{"compound": "TiHf3O8", "space_group": "I-42m", "method": "r2SCAN", "remark": "without LO-TO splitting", "highest-frequency Γ mode without LO–TO splitting [cm-1]": 755}
{"compound": "sulvanite copper niobium sulfide", "space_group": "P-43m", "method": "r2SCAN", "Cu-projected ⟨ωph⟩ [cm-1]": 128, "Nb-projected ⟨ωph⟩ [cm-1]": 241, "S-projected ⟨ωph⟩ [cm-1]": 268}
{"compound": "CoCu4Ge2S7", "space_group": "C2", "system": "at 300 K", "method": "r2SCAN", "third-order force as a percentage of the second-order force for classical thermal displacements": 21, "4ph percentage of the scattering rate of heat-carrying modes": 11}
{"compound": "InZr2C MAX phase", "space_group": "P63/mmc", "method": "r2SCAN", "ΔEf [eV atom⁻¹]": -0.83}
{"compound": "WAlO4", "space_group": "Cmmm", "method": "PBEsol+U", "maximum polar-mode LO frequency ωLO [cm-1]": 855}
{"compound": "C8H6Br2HgN4", "space_group": "P21/c", "system": "p-type carriers", "method": "HSE06 + SOC", "absolute Seebeck coefficient S(T = 300 K) at doping level N = 1e+18 cm⁻³ [μV K⁻¹]": 567, "absolute Seebeck coefficient S(T = 300 K) at doping level N = 1e+19 cm⁻³ [μV K⁻¹]": 370, "absolute Seebeck coefficient S(T = 300 K) at doping level N = 1e+20 cm⁻³ [μV K⁻¹]": 185, "absolute Seebeck coefficient S(T = 300 K) at doping level N = 1e+21 cm⁻³ [μV K⁻¹]": 59}
{"compound": "Mn3Na2Cl8", "space_group": "R-3m", "system": "at 300 K", "method": "r2SCAN+U", "lattice component of thermal conductivity (κl) [W/m·K]": 1.5, "κ_lat without phonon-isotope scattering [W/m·K]": 1.5, "κph with boundary scattering for 100 nm grains [W/m·K]": 1.3, "lattice contribution to the thermal diffusivity [mm²/s]": 0.94, "isochoric volumetric heat capacity [MJ/(m³ K)]": 1.62, "heat-capacity-weighted anharmonic linewidth (% of frequency)": 4.9}
{"compound": "Co2CaP2", "space_group": "I4/mmm", "method": "r2SCAN", "Δa/a0 in percent at a ΔV/V0 of 1%": 0.20, "percentage change in lattice constant c for a volume change of 1%": 0.61}